Computed values

When a free-standing (001) film of 6 cation layers cut from non-polar orthorhombic (Pbcn) ZrO2 (indexed on a 5.0 × 5.6 × 5.2 Å cell, with 1 H2O taken up on each face per 28 Å² cell) is calculated with one-shot HSE06 on r2SCAN+rVV10 orbitals and geometries (remark: the same calculation in r2SCAN+rVV10 missed its lab check; the Pbcn crystal isn't quite a minimum; it may have no barrier to the lower form; only metastable), the surface energy (mean of both faces, relative to the crystal and free H2O at 0 K) is 0.68 J/m².